Computed values

Compound & Space group & System & Method & Remark & Result \\
\hline
cubic diamond (carbon) & - & $\mathrm{Ni_{C}}$, defect charge -1, spin moment 3 μ$_B$, concentration 1·10²⁰ cm⁻³, neglecting scattering by free electrons and holes & HSE06 (partly with r2SCAN force constants) + T-matrix and Boltzmann transport & the same calculation in r2SCAN missed its lab check on dopants that give free carriers; leaves out scattering by the defect's spin or reorientation; from a small supercell, whose images affect the defect strongly & average inverse relaxation time for phonon-defect scattering at 4 THz (mass term only) 0.77 ns⁻¹; average inverse relaxation time for phonon-defect scattering at 6 THz (mass term only) 5.8 ns⁻¹; average inverse relaxation time for phonon-defect scattering at 8 THz (mass term only) 37 ns⁻¹; average inverse relaxation time for phonon-defect scattering at 12 THz (mass term only) 370 ns⁻¹; average inverse relaxation time for phonon-defect scattering at 16 THz (mass term only) 91 ns⁻¹; average inverse relaxation time for phonon-defect scattering at 24 THz (mass term only) 74 ns⁻¹ \\
bixbyite indium oxide & - & $\mathrm{Zr_{In}}$, In site with C2 symmetry, charge state +1, free-carrier scattering neglected, defect concentration 1 × 10²⁰ cm⁻³ & PBEsol (partly with r2SCAN force constants) + T-matrix and Boltzmann transport & the same calculation in r2SCAN missed its lab check on dopants that give free carriers & average inverse relaxation time for phonon-defect scattering at 0.5 THz (mass term only) 0.00072 ns⁻¹; average inverse relaxation time for phonon-defect scattering at 1 THz (mass term only) 0.011 ns⁻¹; average inverse relaxation time for phonon-defect scattering at 1.5 THz (mass term only) 0.060 ns⁻¹; average inverse relaxation time for phonon-defect scattering at 2 THz (mass term only) 0.21 ns⁻¹; average inverse relaxation time for phonon-defect scattering at 3 THz (mass term only) 1.4 ns⁻¹; average inverse relaxation time for phonon-defect scattering at 4 THz (mass term only) 5.1 ns⁻¹ \\
4H-silicon carbide & - & $\mathrm{Zn_{Si}}$, 4H polytype, 1×10²⁰ cm⁻³ neutral defects on hexagonal Si sites, 2 unpaired electrons each & HSE06 (partly with r2SCAN force constants) + T-matrix and Boltzmann transport & the same calculation in r2SCAN missed its lab check; leaves out scattering by the defect's spin or reorientation; rough, as its electronic state depends on the k-points & average inverse relaxation time for phonon-defect scattering at 2 THz (mass term only) 0.14 ns⁻¹; average inverse relaxation time for phonon-defect scattering at 3 THz (mass term only) 0.85 ns⁻¹; average inverse relaxation time for phonon-defect scattering at 4 THz (mass term only) 3.6 ns⁻¹; average inverse relaxation time for phonon-defect scattering at 6 THz (mass term only) 56 ns⁻¹; average inverse relaxation time for phonon-defect scattering at 8 THz (mass term only) 120 ns⁻¹; average inverse relaxation time for phonon-defect scattering at 12 THz (mass term only) 53 ns⁻¹ \\
ZnInGaO$_4$ (indium gallium zinc oxide) & R3m & $\mathrm{Al_{Zn}}$, ordered model, q = +1, n$_{def}$ = 1×10²⁰ cm⁻³, without phonon-carrier scattering & r2SCAN + T-matrix and Boltzmann transport & this method missed its lab check on dopants that give free carriers; the real, disordered material conducts heat much less well & average inverse relaxation time for phonon-defect scattering at 0.5 THz (mass term only) 0.0018 ns⁻¹; average inverse relaxation time for phonon-defect scattering at 1 THz (mass term only) 0.029 ns⁻¹; average inverse relaxation time for phonon-defect scattering at 1.5 THz (mass term only) 0.15 ns⁻¹; average inverse relaxation time for phonon-defect scattering at 2 THz (mass term only) 0.55 ns⁻¹; average inverse relaxation time for phonon-defect scattering at 3 THz (mass term only) 6.5 ns⁻¹; average inverse relaxation time for phonon-defect scattering at 4 THz (mass term only) 18 ns⁻¹ \\
Si (silicon) & - & $\mathrm{Mn_{Si}}$, charge q = 0, 2S = 3, n$_{def}$ = 1×10²⁰ cm⁻³ & r2SCAN + T-matrix and Boltzmann transport & this method missed its lab check; leaves out scattering by the defect's spin or reorientation; rough, as its electronic state depends on the k-points; sensitive to a small gap between the defect's levels & average inverse relaxation time for phonon-defect scattering at 1 THz (mass term only) 0.025 ns⁻¹; average inverse relaxation time for phonon-defect scattering at 1.5 THz (mass term only) 0.15 ns⁻¹; average inverse relaxation time for phonon-defect scattering at 2 THz (mass term only) 0.57 ns⁻¹; average inverse relaxation time for phonon-defect scattering at 3 THz (mass term only) 7.3 ns⁻¹; average inverse relaxation time for phonon-defect scattering at 4 THz (mass term only) 40 ns⁻¹; average inverse relaxation time for phonon-defect scattering at 6 THz (mass term only) 23 ns⁻¹ \\
β-gallium oxide & - & $\mathrm{Sb_{Ga}}$, octahedral Ga site, neutral charge state, defect concentration 1 × 10²⁰ cm⁻³ & r2SCAN + T-matrix and Boltzmann transport & this method missed its lab check & average inverse relaxation time for phonon-defect scattering at 1.5 THz (mass term only) 0.29 ns⁻¹; average inverse relaxation time for phonon-defect scattering at 2 THz (mass term only) 1.3 ns⁻¹; average inverse relaxation time for phonon-defect scattering at 3 THz (mass term only) 12 ns⁻¹; average inverse relaxation time for phonon-defect scattering at 4 THz (mass term only) 28 ns⁻¹; average inverse relaxation time for phonon-defect scattering at 6 THz (mass term only) 16 ns⁻¹ \\
wurtzite ZnO & P63mc & Nb on Zn's site, charge +3, no free-carrier scattering, 1e20 defects/cm³ & PBEsol (partly with r2SCAN force constants) + T-matrix and Boltzmann transport & the same calculation in r2SCAN missed its lab check on dopants that give free carriers; the change in the bonds probably reaches beyond the atoms calculated & average inverse relaxation time for phonon-defect scattering at 1.5 THz (mass term only) 0.23 ns⁻¹; average inverse relaxation time for phonon-defect scattering at 2 THz (mass term only) 1.1 ns⁻¹; average inverse relaxation time for phonon-defect scattering at 3 THz (mass term only) 9.2 ns⁻¹; average inverse relaxation time for phonon-defect scattering at 4 THz (mass term only) 7.2 ns⁻¹ \\
monoclinic hafnium oxide & - & $\mathrm{Al_{Hf}}$, q = +1, n$_{def}$ = 1 × 10²⁰ cm⁻³, no scattering by free carriers & HSE06 (partly with r2SCAN force constants) + T-matrix and Boltzmann transport & the same calculation in r2SCAN missed its lab check on dopants that give free carriers; the host's anharmonic force constants fit less well than usual; rough, as a distortion around the defect is nearly unstable & average inverse relaxation time for phonon-defect scattering at 1.5 THz (mass term only) 0.71 ns⁻¹; average inverse relaxation time for phonon-defect scattering at 2 THz (mass term only) 2.2 ns⁻¹; average inverse relaxation time for phonon-defect scattering at 3 THz (mass term only) 13 ns⁻¹; average inverse relaxation time for phonon-defect scattering at 4 THz (mass term only) 37 ns⁻¹; average inverse relaxation time for phonon-defect scattering at 6 THz (mass term only) 51 ns⁻¹; average inverse relaxation time for phonon-defect scattering at 8 THz (mass term only) 20 ns⁻¹ \\
GaAs (gallium arsenide) & - & $\mathrm{Cu_{Ga}}$, q = -2, n$_{def}$ = 1 × 10²⁰ cm⁻³, no scattering by free carriers & HSE06 (partly with r2SCAN force constants) + T-matrix and Boltzmann transport & the same calculation in r2SCAN missed its lab check on dopants that give free carriers; the change in the bonds probably reaches beyond the atoms calculated & average inverse relaxation time for phonon-defect scattering at 0.5 THz (mass term only) 8.2e-05 ns⁻¹; average inverse relaxation time for phonon-defect scattering at 1 THz (mass term only) 0.0016 ns⁻¹; average inverse relaxation time for phonon-defect scattering at 1.5 THz (mass term only) 0.012 ns⁻¹; average inverse relaxation time for phonon-defect scattering at 2 THz (mass term only) 0.095 ns⁻¹; average inverse relaxation time for phonon-defect scattering at 3 THz (mass term only) 0.39 ns⁻¹; average inverse relaxation time for phonon-defect scattering at 4 THz (mass term only) 0.057 ns⁻¹ \\
Ge (germanium) & - & $\mathrm{As_{Ge}}$, q = +1, n$_{def}$ = 1 × 10²⁰ cm⁻³, no scattering by free carriers & PBEsol (partly with r2SCAN force constants) + T-matrix and Boltzmann transport & the same calculation in r2SCAN missed its lab check on dopants that give free carriers; the host's gap nearly or wholly closes in this functional & average inverse relaxation time for phonon-defect scattering at 0.5 THz (mass term only) 1.4e-05 ns⁻¹; average inverse relaxation time for phonon-defect scattering at 1 THz (mass term only) 0.00027 ns⁻¹; average inverse relaxation time for phonon-defect scattering at 1.5 THz (mass term only) 0.0025 ns⁻¹; average inverse relaxation time for phonon-defect scattering at 2 THz (mass term only) 0.021 ns⁻¹; average inverse relaxation time for phonon-defect scattering at 3 THz (mass term only) 0.034 ns⁻¹; average inverse relaxation time for phonon-defect scattering at 4 THz (mass term only) 0.0086 ns⁻¹ \\
AlN (aluminum nitride) & - & $\mathrm{Ir_{Al}}$, q = +2, n$_{def}$ = 1 × 10²⁰ cm⁻³, no scattering by free carriers & PBEsol (partly with r2SCAN force constants) + T-matrix and Boltzmann transport & the same calculation in r2SCAN missed its lab check on dopants that give free carriers; from a small supercell, whose images affect the defect strongly & average inverse relaxation time for phonon-defect scattering at 2 THz (mass term only) 11 ns⁻¹; average inverse relaxation time for phonon-defect scattering at 3 THz (mass term only) 250 ns⁻¹; average inverse relaxation time for phonon-defect scattering at 4 THz (mass term only) 390 ns⁻¹; average inverse relaxation time for phonon-defect scattering at 6 THz (mass term only) 70 ns⁻¹; average inverse relaxation time for phonon-defect scattering at 8 THz (mass term only) 65 ns⁻¹; average inverse relaxation time for phonon-defect scattering at 12 THz (mass term only) 73 ns⁻¹ \\
zinc-blende GeSi & - & $\mathrm{Au_{Ge}}$, ordered model, q = -1, n$_{def}$ = 1×10²⁰ cm⁻³, without phonon-carrier scattering & r2SCAN + T-matrix and Boltzmann transport & this method missed its lab check on dopants that give free carriers; rough, as its electronic state depends on the k-points; the real, disordered material conducts heat much less well; sensitive to a small gap between the defect's levels & average inverse relaxation time for phonon-defect scattering at 0.5 THz (mass term only) 0.030 ns⁻¹; average inverse relaxation time for phonon-defect scattering at 1 THz (mass term only) 0.65 ns⁻¹; average inverse relaxation time for phonon-defect scattering at 1.5 THz (mass term only) 6.2 ns⁻¹; average inverse relaxation time for phonon-defect scattering at 2 THz (mass term only) 83 ns⁻¹; average inverse relaxation time for phonon-defect scattering at 3 THz (mass term only) 56 ns⁻¹; average inverse relaxation time for phonon-defect scattering at 4 THz (mass term only) 38 ns⁻¹ \\
alpha-alumina & R$\bar{3}$c & $\mathrm{Cl_{O}}$, q = +1, n$_{def}$ = 1 × 10²⁰ cm⁻³, no scattering by free carriers & HSE06 (partly with r2SCAN force constants) + T-matrix and Boltzmann transport & the same calculation in r2SCAN missed its lab check on dopants that give free carriers & average inverse relaxation time for phonon-defect scattering at 2 THz (mass term only) 0.039 ns⁻¹; average inverse relaxation time for phonon-defect scattering at 3 THz (mass term only) 0.21 ns⁻¹; average inverse relaxation time for phonon-defect scattering at 4 THz (mass term only) 0.77 ns⁻¹; average inverse relaxation time for phonon-defect scattering at 6 THz (mass term only) 6.6 ns⁻¹; average inverse relaxation time for phonon-defect scattering at 8 THz (mass term only) 22 ns⁻¹; average inverse relaxation time for phonon-defect scattering at 12 THz (mass term only) 29 ns⁻¹ \\
cubic boron nitride & - & $\mathrm{La_{B}}$, neutral charge state, defect density 1×10²⁰ cm⁻³ & HSE06 (partly with r2SCAN force constants) + T-matrix and Boltzmann transport & the same calculation in r2SCAN missed its lab check; from a small supercell, whose images affect the defect strongly & average inverse relaxation time for phonon-defect scattering at 3 THz (mass term only) 3.8 ns⁻¹; average inverse relaxation time for phonon-defect scattering at 4 THz (mass term only) 21 ns⁻¹; average inverse relaxation time for phonon-defect scattering at 6 THz (mass term only) 990 ns⁻¹; average inverse relaxation time for phonon-defect scattering at 8 THz (mass term only) 200 ns⁻¹; average inverse relaxation time for phonon-defect scattering at 12 THz (mass term only) 64 ns⁻¹; average inverse relaxation time for phonon-defect scattering at 16 THz (mass term only) 57 ns⁻¹ \\
β-silicon nitride & - & $\mathrm{P_{N}}$, site N 6h, charge 0, relaxed off-site P, N$_{def}$ = 1e20 cm^-3 & r2SCAN + T-matrix and Boltzmann transport & this method missed its lab check; this method makes the pure crystal's conductivity far too high & average inverse relaxation time for phonon-defect scattering at 2 THz (mass term only) 0.051 ns⁻¹; average inverse relaxation time for phonon-defect scattering at 3 THz (mass term only) 0.46 ns⁻¹; average inverse relaxation time for phonon-defect scattering at 4 THz (mass term only) 1.2 ns⁻¹; average inverse relaxation time for phonon-defect scattering at 6 THz (mass term only) 26 ns⁻¹; average inverse relaxation time for phonon-defect scattering at 8 THz (mass term only) 36 ns⁻¹; average inverse relaxation time for phonon-defect scattering at 12 THz (mass term only) 28 ns⁻¹ \\
zinc-blende boron phosphide & F$\bar{4}$3m & $\mathrm{Sb_{B}}$, q = +2, n$_{def}$ = 1 × 10²⁰ cm⁻³, no scattering by free carriers & HSE06 (partly with r2SCAN force constants) + T-matrix and Boltzmann transport & the same calculation in r2SCAN missed its lab check on dopants that give free carriers; from a small supercell, whose images affect the defect strongly & average inverse relaxation time for phonon-defect scattering at 1.5 THz (mass term only) 0.53 ns⁻¹; average inverse relaxation time for phonon-defect scattering at 2 THz (mass term only) 2.0 ns⁻¹; average inverse relaxation time for phonon-defect scattering at 3 THz (mass term only) 21 ns⁻¹; average inverse relaxation time for phonon-defect scattering at 4 THz (mass term only) 290 ns⁻¹; average inverse relaxation time for phonon-defect scattering at 6 THz (mass term only) 120 ns⁻¹; average inverse relaxation time for phonon-defect scattering at 8 THz (mass term only) 76 ns⁻¹ \\